Simulation summary

VMo2NbO8 (P2/m) (-0.5% biaxial strain in the (100) plane) was studied in PET-MAD-S 1.6 (machine-learned potential), where its strain-induced change in total energy equals 0.449 meV atom⁻¹ and its avg. in-plane stress (+ = tension) equals -1.299 GPa.
Within EAM (force field), Ti₂Cu₃ (P4/nmm) (+3.6% (001) biaxial strain) is found to have a strain-induced change in total energy of 7.872 meV atom⁻¹ and an avg. in-plane stress (+ = tension) of 2.531 GPa.
Within DFT-PBEsol, NiAuSn₈ (C222) (-1% (001) biaxial strain) (remark: doubtful) is found to have a strain-induced change in total energy of 2.178 meV atom⁻¹.
Within DFT-HSE06, Li₉BiSb₂ (Immm) (ε_biax = +1.5% in the (001) plane, all other strains zero) is found to have a strain-induced change in total energy of 2.202 meV atom⁻¹ and an avg. in-plane stress (+ = tension) of 1.282 GPa.
Within GFN1-xTB (tight binding), SnPb2Si13 (P-42m) (-1.2% biaxial strain in the (001) plane) is found to have a strain-induced change in total energy of 2.250 meV atom⁻¹ and an avg. in-plane stress (+ = tension) of -1.213 GPa.
zinc-blende GaN (F-43m) (+0.8% uniaxial strain along [110]) was studied in GFN1-xTB (tight binding), where its strain-induced change in total energy equals 0.375 meV atom⁻¹ and its uniaxial stress (tension positive) equals 1.151 GPa.
Ta5Al (Cmmm) (+2.25% uniaxial strain along [010]) was studied in EAM (force field) (remark: doubtful: it relaxed to a cell whose proportions differ from the given one's by over 8%), where its strain-induced change in total energy equals 4.692 meV atom⁻¹ and its uniaxial stress (tension positive) equals 3.719 GPa.
Within DFT-PBEsol, CdZn₂SeTe₂ (P3m1) (uniaxially strained by +0.75% along [112̄0]) is found to have a strain-induced change in total energy of 0.227 meV atom⁻¹ and a uniaxial stress (tension positive) of 0.401 GPa.
Within SevenNet-l3i5 (machine-learned potential), NiSi2 (Fm-3m) (+1.5% biaxial strain in the (001) plane) is found to have a strain-induced change in total energy of 1.223 meV atom⁻¹ and an avg. in-plane stress (+ = tension) of 1.021 GPa.
Sr2CdGeN (P21/m) (-2% biaxial strain in the (001) plane) was studied in DFT-HSE06 (remark: doubtful), where its strain-induced change in total energy equals 6.455 meV atom⁻¹.
Within rev-vdW-DF2, HgO (P3221) (+1.5% biaxial strain in the (10-10) plane) is found to have a strain-induced change in total energy of 1.143 meV atom⁻¹ and an avg. in-plane stress (+ = tension) of 0.874 GPa.
Within r²SCAN+D4, cesium uranyl tetrachloride (C2/m) (+2.25% (001) biaxial strain) is found to have a strain-induced change in total energy of 2.126 meV atom⁻¹ and an avg. in-plane stress (+ = tension) of 0.497 GPa.